Calculated properties

| Formula | Symmetry | Theory | Result |
|---|---|---|---|
| MgIn4GeSe8 | R3m | r2SCAN+rVV10 | elastic constant (C11) 95.7 GPa; elastic constant (C12) 49.2 GPa; elastic constant (C13) 41.1 GPa; elastic constant (C33) 81.0 GPa; elastic constant (C44) 14.4 GPa; elastic constant (C14) 10.1 GPa |
| ZrNi$_2$Cu | Pmmn | r²SCAN | elastic constant (C44) 53.7 GPa; elastic constant (C55) 39.3 GPa; elastic constant (C66) 54.6 GPa |
| Cr$_6$CN$_3$ | P1 | r²SCAN | elastic constant (C44) 107 GPa; elastic constant (C55) 122 GPa; elastic constant (C66) 152 GPa; elastic constant (C14) -12.0 GPa; elastic constant (C15) 7.9 GPa; elastic constant (C16) 12.0 GPa |
| Sr$_2$Ga$_2$SiO$_7$ | P2$_1$ | r²SCAN | elastic constant (C44) 61.2 GPa; elastic constant (C55) 40.5 GPa; elastic constant (C66) 39.4 GPa; elastic constant (C15) -0.1 GPa; elastic constant (C25) 3.1 GPa; elastic constant (C35) -2.6 GPa |